Simulation summary

Compound, Space group, Theory, Result
Zn13Sb10, "C2, #5", HSE06, calculated E_g (direct) 0.83 eV
InGaTe2, "R3m, #160", HSE06+D3, calculated E_g (direct) 0.86 eV; calculated density 5.85 g/cm3; formation energy ΔE_cp relative to the most competing phases 28 meV atom⁻¹